DFT results

Crystal; Symmetry; Case; Theory; Remark; Result
ScTi7In2C4P2; Aem2; far pair; r2SCAN+SOC; doubtful: it includes the strain energy of another functional's geometry; pair interaction energy E_int (negative values indicate attraction) -0.039 eV
HfSn3S8; Pm, No. 6; V_{Sn}^{0} defect (site 1 of 3), 24-site supercell, all Δμ = 0 relative to the elemental phases; optB88-vdW; doubtful: it includes the strain energy of another functional's geometry; defect formation energy 4.09 eV
Ga5Al2N5As2; Cm, No. 8; -; DFT (PBEsol); -; volume per atom 13.7 Å3/atom
VIr8Ni2; C2/m, No. 12; -; r2SCAN meta-GGA; -; electronic DOS in a window of about ±0.4 eV centered on the Fermi energy 0.949 states/eV per atom
KHO; P21/c, No. 14; (010) slab, 3.9 Å thick; r2SCAN+rVV10; -; γ_surf 0.32 J m-2
niobium pentoxide; P-1, No. 2; Ru_{Nb} defect, 1 in every 8 substituted; SOGGA11; doubtful: it includes the strain energy of another functional's geometry; substitution energy E_sub 7.51 eV
KGeNO; Pca21, No. 29; (100) slab, 5.7 Å thick; HSE06 hybrid DFT; -; γ_surf 0.82 J m-2
CdZnO2; R3m, No. 160; N_{O} defect (next to 3 Cd and 1 Zn), 1 in every 16 substituted; DFT-LDA; -; "net magnetic moment of the simulation cell (spin only) 1.031 μB; largest local spin magnetic moment μ_spin 0.685 μB"
Ba2SrCaTi4O12; I4mm, No. 107; -; rigid-ion Morse (force field); doubtful; "shear modulus (VRH average) 90.30 GPa; isotropic Young's modulus in the Voigt–Reuss–Hill (VRH) scheme 229.4 GPa; highest zone-center phonon frequency of the computed cell 831.2 cm^-1; ν (Hill average) 0.271; polycrystalline longitudinal elastic wave velocity vl 7.351 km s⁻¹; isotropic aggregate VS 4.123 km s⁻¹"
ZrAg4; Immm, No. 71; (001) slab, 14.5 Å thick; vdW-DF-cx; -; WF 3.42 eV
AgCu4Bi; F-43m, No. 216; Mg_{Ag} defect, 1 in every 4 substituted; MS-B86bl; -; substitution energy E_sub -0.86 eV
GeBiTe3; P-31m; sheet, 1 layer; r2SCAN+D3(BJ); -; theoretical bandgap 1.36 eV
ZrNi5Al4; P4/mmm, No. 123; -; r2SCAN meta-GGA; -; volume per atom 12.6 Å3/atom
Mg3HfTi2N6; C2/m, No. 12; (010) slab, 4.6 Å thick; HSE06 hybrid DFT; -; CBM depth below vacuum 3.46 eV
Ta2V; P4/mmm, No. 123; -; HSE06 hybrid DFT; -; theoretical bandgap 0.00 eV
K2SrCd2O4; C2/m; -; HSE06 hybrid DFT; -; "unit-cell parameter a 12.64 Å; unit-cell parameter b 3.740 Å; unit-cell edge length c 9.057 Å"
Cd4ZnTe5; I-4, No. 82; (100) slab, 5.1 Å thick; r2SCAN meta-GGA; -; E_vac − E_VBM 5.56 eV
Pt8PdAl2; P-1; neutral Al vacancy, 33-atom cell; r2SCAN meta-GGA; -; electronic DOS in a window of about ±0.4 eV centered on the Fermi energy 0.748 states/eV per atom
TiNi4Cu3; I4/mmm, No. 139; (100) slab, 5.5 Å thick; EAM (force field); -; γ_surf 1.67 J m-2
PtTa2S6; C2/m; As substituting for S (site 1 of 3), 1 in 18; DFT-LDA; -; electronic DOS in a window of about ±0.4 eV centered on the Fermi energy 0.185 states/eV per atom
AgMnSe2; P-3m1, No. 164; V_{Se}^{0} defect, simulation box of 36 atoms; r2SCAN meta-GGA; -; "electronic DOS in a window of about ±0.4 eV centered on the Fermi energy 0.368 states/eV per atom; spin polarization near EF 77.63 %; net magnetic moment of the simulation cell (spin only) 36.48 μB; largest local spin magnetic moment μ_spin 4.272 μB"
Rb2Cd2SSe2; C2/m; (110) surface, 8.1 Å film; HSE06 hybrid DFT; -; CBM depth below vacuum 2.05 eV
beta-strontium orthosilicate; P21/c, No. 14; Ru_{Si} defect, 1 in every 4 substituted; B3LYP; doubtful; theoretical widest DOS gap near the Fermi level EF 2.992 eV
MgY2Te4; C2/m, No. 12; (110) slab, 12.2 Å thick; HISS; -; theoretical direct band gap 2.501 eV